We ran HSE06 hybrid DFT on Zr$_{4}$TiTe$_{8}$ (R-3m) and found that its calculated energy gap is 0.00 eV. When Rb$_{2}$GeAs$_{2}$Se$_{6}$ (P-3) is calculated with HSE06 hybrid DFT, the calculated energy gap is 0.91 eV.